With r2SCAN+U, we obtain for monoclinic NiMoO3 (nickel molybdenum oxide) (space group #11) (remark: the magnetic order is undecided) a net magnetic moment μ of 0.40 μB per atom. With r2SCAN+rVV10, we obtain for monoclinic Ag2Bi2O3 (silver bismuth oxide) (space group #6) a mass density of 9.17 g/cc, an energy relative to competing phases of 73 meV/atom and an E_coh of 3.74 eV/atom. With HSE06, we obtain for SrLa2Re4O12 (space group Pmm2) an atomic volume of 12.8 Å3/atom. Calculations on Nb5O6 (space group P4/mmm) with r2SCAN yield a bulk modulus B0 of 190 GPa.